First-principles data

ωB97X-D3(BJ) gives the reactant complex of the gas-phase protolysis Ti(N(CH3)2)2Cl2 + CH3OH → Ti(N(CH3)2)(CH3O)Cl2 + HN(CH3)2 (in the singlet electronic state) a r(H–N) for the bond made in the reaction of 3.63 angstrom and a H–N Mayer BO (bond made in the reaction) of 0.00.

r²SCAN predicts that an O atom (bonded to 3 Ga; 3.70 Å from the defect) at interstitial H (charge +1; as a hydroxyl; nearest metals Ga at 2.4 Å, Ga at 2.5 Å, Ga at 2.5 Å, Zn at 3.0 Å and Ga at 3.1 Å) in amorphous Ga-Zn-O with Ga:Zn = 5:1 (remark: not checked against measurements; a learned potential made the glass; without the cell's charged background, about 0.2 eV higher per unit of positive charge; with the core hole its sign may differ) has an O 1s binding energy shift in the initial-state approximation, relative to the O mean in the pristine film of 0.55 eV and an initial-state O 1s core-level binding energy shift relative to the same atom in the defect-free structure of 0.08 eV.

RPBE at r2SCAN's lattice gives the hydrogen-nitrogen pair (H_i–N_O) in cuprite Cu2O (charge 0, Cs symmetry, local vibrational mode: the 3rd highest of 5, a bend or wag of H across its bond to N) (remark: the structure may be metastable in r2SCAN) a wave number within the harmonic approximation of 791 cm⁻¹.

RPBE gives diffusion of the interstitial O along the coincidence interface of C54 TiSi2(001) with Ru(0001) (matched at 1:3 surface cells, rotated by 29.9°, Ru strained by 2% and 1.4%, with a the shortest axis and c the longest) (remark: the same calculation in r2SCAN missed its lab check; an idealized interface) an E_seg relative to the same defect in bulk TiSi2 (negative = bound) of -0.56 eV.

r²SCAN predicts that an O atom (bonded to 1 Ga and 2 Zn; 3.64 Å from the defect) at an O vacancy (charge +2; the missing O was bonded to 3 Ga; nearest metals Ga at 1.8 Å, Ga at 2.2 Å, Ga at 2.5 Å, Zn at 2.9 Å and Zn at 3.8 Å) in amorphous Ga-Zn-O with Ga:Zn = 1:1 (remark: such values missed their lab check; a learned potential made the glass; includes a lasting rearrangement of the glass) has a NQCC C_Q for ¹⁷O of 5.61 MHz and an asymmetry parameter η of the electric field gradient tensor of 0.30.

DD-PBE0 + transition-state theory with r2SCAN prefactors predicts that fluorine substituting for oxygen in amorphous indium gallium zinc oxide (In:Ga:Zn = 10:1:1) (per-site values, averaged) (remark: a learned potential made the glass; not checked against measurements; a lower hop is often missed; one hop doesn't show how mobile it is) has a log10 of the lowest-barrier hop rate per second, charge +1, F moving to another site, at 100 °C of -10.1, a log10 of the lowest-barrier hop rate per second, charge +1, F moving to another site, at 250 °C of -3.4 and a log10 of the lowest-barrier hop rate per second, charge +1, F moving to another site, at 400 °C of 0.3.

binary-encounter-Bethe (BEB) theory on G0W0 levels//ωB97X-D3(BJ) gives gaseous GeFBr3 (name: tribromofluorogermane) (remark: this method missed its lab check) a maximum of the total ionization cross section σ_ion(E) for electron collisions of 15.7 Å².

HISS gives In on Hf's site near the interface of amorphous HfO2 on amorphous InGaZn4O7 (2.0 Å into the amorphous HfO2 from interface 2, at a site bonded to 8 O) (remark: one site in one model; includes a wider rearrangement of the stack; involves a charge at which the stack's own anions bond to each other; not converged with the cell's size; the same calculation in HSE06 missed its lab check) a thermodynamic charge-state transition energy (+1/0) measured from the valence band top of amorphous InGaZn4O7 of 1.35 eV.